hexagonal gallium monotelluride, n-type conduction by r2SCAN + SOC (remark: The undoped crystal's own electrons and holes change the coefficient by 10 μV/K or more up to 10¹⁸ per cm³ at 600 K and up to 10¹⁹ at 900 K, and the second set's often at heavier doping and lower temperature too. Those values hang on the gap, and on giving electrons and holes the same relaxation time. r2SCAN usually makes a gap too narrow. HSE06 gives these bands a gap of 0.78 eV) => Seebeck coefficient at room temperature and a carrier concentration of 1e+18 cm⁻³ -428 uV/K, Seebeck coefficient at room temperature and a carrier concentration of 1e+19 cm⁻³ -236 uV/K, Seebeck coefficient at room temperature and a carrier concentration of 1e+20 cm⁻³ -83 uV/K
orthorhombic tungstia in Pbcn, valence-band holes by HSE06 + SOC => Seebeck coefficient at room temperature and a carrier concentration of 1e+18 cm⁻³ 750 uV/K, Seebeck coefficient at room temperature and a carrier concentration of 1e+19 cm⁻³ 552 uV/K, Seebeck coefficient at room temperature and a carrier concentration of 1e+20 cm⁻³ 355 uV/K, Seebeck coefficient at room temperature and a carrier concentration of 1e+21 cm⁻³ 167 uV/K
strontium silver antimonide SrAg4Sb2 in R-3m, n-type conduction by HSE06 + SOC => Seebeck coefficient at room temperature and a carrier concentration of 1e+18 cm⁻³ -15 uV/K, Seebeck coefficient at room temperature and a carrier concentration of 1e+19 cm⁻³ -15 uV/K, Seebeck coefficient at room temperature and a carrier concentration of 1e+20 cm⁻³ -16 uV/K, Seebeck coefficient at room temperature and a carrier concentration of 1e+21 cm⁻³ -18 uV/K
La2HfN2S2 in I4/mmm, holes by HSE06 + SOC => Seebeck coefficient at room temperature and a carrier concentration of 1e+18 cm⁻³ 441 uV/K, Seebeck coefficient at room temperature and a carrier concentration of 1e+19 cm⁻³ 250 uV/K, Seebeck coefficient at room temperature and a carrier concentration of 1e+20 cm⁻³ 91 uV/K, Seebeck coefficient at room temperature and a carrier concentration of 1e+21 cm⁻³ 28 uV/K